DFT results

CH3C(C)CH2 adsorbed on Rh(111) / rev-vdW-DF2 / minimum adsorbate–surface C–Rh distance 1.97 Å / length of the longest C-C bond within the adsorbed species 1.51 Å / C–H bond length in the adsorbate 1.10 Å